{"formula": "CF adsorbed on Ru(0001) precovered with 3.9 O per nm²", "case": "1.02 nm² cell", "xc": "rev-vdW-DF2", "minimum adsorbate–surface C–Ru distance [Å]": 2.01, "d(C–F) in the adsorbate [Å]": 1.34}
{"formula": "chd adsorbed on Al/Ru-terminated RuAl(110)", "case": "chd: 1,3-cyclohexadiene", "xc": "rev-vdW-DF2", "minimum adsorbate–surface C–Ru distance [Å]": 2.23, "maximum C–C bond distance in the adsorbate [Å]": 1.54}